| Compound | Symmetry | Functional | Result |
|---|---|---|---|
| Ba4AsBr2Cl3 | Imm2 | DFT (PBEsol) | shear modulus (Hill average) 11.11 GPa; Young's modulus (Hill average) 28.66 GPa; highest zone-centre vibration of the computed cell 163.1 cm⁻¹; energy of mixing from Ba4AsBr5 and Ba4AsCl5 in the Immm structure 8.309 meV/atom; Poisson's ratio (Hill average) 0.290; longitudinal speed of sound in a polycrystal 3.054 km/s |
| Al4BAs3Sb2 | Cm | PET-OMat-S (machine-learned potential) | shear modulus (Hill average) 39.65 GPa; Young's modulus (Hill average) 99.04 GPa; Poisson's ratio (Hill average) 0.249; Vickers hardness (empirical estimate) 5.988 GPa; longitudinal speed of sound in a polycrystal 5.374 km/s; transverse speed of sound in a polycrystal 3.108 km/s |
| Lu2TiNbGe2 | P-4m2 | PET-OMat-S (machine-learned potential) | shear modulus (Hill average) 49.03 GPa; Young's modulus (Hill average) 125.4 GPa; elastic constant C11 133.6 GPa; elastic constant C12 91.59 GPa; elastic constant C13 55.81 GPa; elastic constant C33 178.7 GPa |
| CaInLiS3 | C2/m | DFT (PBEsol) | shear modulus (Hill average) 34.16 GPa; Young's modulus (Hill average) 86.70 GPa; Poisson's ratio (Hill average) 0.269; longitudinal speed of sound in a polycrystal 5.450 km/s; transverse speed of sound in a polycrystal 3.063 km/s |
| Cs3RbTlBr5 | P1 | MACE-MPA-0 (machine-learned potential) | shear modulus (Hill average) 5.24 GPa; Young's modulus (Hill average) 13.44 GPa; highest zone-centre vibration of the computed cell 83.61 cm⁻¹; energy of mixing from Cs4TlBr5 and Rb4TlBr5 in the I4 structure 2.661 meV/atom; Poisson's ratio (Hill average) 0.282; longitudinal speed of sound in a polycrystal 2.107 km/s |
| ordered Hg0.4Cd0.6S0.4Te0.6 | Imm2 | PET-MAD-S 1.6 (machine-learned potential) | shear modulus (Hill average) 12.59 GPa; Young's modulus (Hill average) 34.51 GPa; Poisson's ratio (Hill average) 0.371; longitudinal speed of sound in a polycrystal 3.119 km/s; transverse speed of sound in a polycrystal 1.413 km/s; elastic Debye temperature 150.6 K |
| InGaSSe2 | R3m | rVV10 | shear modulus (Hill average) 17.23 GPa; Young's modulus (Hill average) 44.60 GPa; elastic constant C11 86.46 GPa; elastic constant C12 29.77 GPa; elastic constant C13 15.65 GPa |
| MgAg2SiSe4 | I-42m | PET-OMat-S (machine-learned potential) | shear modulus (Hill average) 14.78 GPa; Young's modulus (Hill average) 40.20 GPa; elastic constant C11 59.91 GPa; elastic constant C12 42.12 GPa; elastic constant C13 40.77 GPa; elastic constant C33 62.45 GPa |